Simulation summary

With r2SCAN+rVV10, we obtain for Cd<sub>2</sub>PI (space group R3m) a m<sub>e</sub>* of 0.10 m_e.
Calculations on ilmenite-type LiAsO<sub>3</sub> with GGA-PBEsol yield a m<sub>e</sub>* of 0.52 m_e.
Calculations on ScGaAl<sub>2</sub>O<sub>6</sub> (space group R3) with GGA-PBEsol yield a m<sub>e</sub>* of 0.46 m_e.
Calculations on InAlO3 (space group P63/mmc) (+1.5% biaxial strain in the (0001) plane) with GGA-PBE yield a m<sub>e</sub>* of 0.27 m_e.
With GLLB-SC, we obtain for Zn<sub>2</sub>STe (space group P-4m2) (-2.25% isotropic strain within the (110) plane) a m<sub>e</sub>* of 0.15 m_e.
Calculations on BaPbZr<sub>2</sub>O<sub>6</sub> (space group Amm2) with LDA yield a m<sub>e</sub>* of 0.63 m_e.
With GGA-PBE, we obtain for GaAl<sub>2</sub>N<sub>3</sub> (space group Cm) (+0.5% isotropic strain within the (001) plane) a m<sub>e</sub>* of 0.25 m_e.
In the lab, C (diamond, Fd-3m) at ambient pressure shows an electron mass of 0.386 m_e (single crystal, conductivity, time-resolved cyclotron resonance). Calculations on diamond (C) (at p = 4 GPa) with GGA-PBE yield a m<sub>e</sub>* of 0.40 m_e.
Calculations on TaVO<sub>5</sub> (space group Pnma) (-1.2% isotropic strain within the (001) plane) with r²SCAN yield a m<sub>e</sub>* of 0.73 m_e.
With GGA-PBEsol, we obtain for Li2BiNbO6 (space group R-3) a m<sub>e</sub>* of 0.73 m_e.
Calculations on MoSeTe (space group P6<sub>3</sub>mc) with LDA yield a m<sub>e</sub>* of 0.53 m_e.
Calculations on Ga4AlAs5 (space group I-4m2) with LDA yield a m<sub>e</sub>* of 0.04 m_e.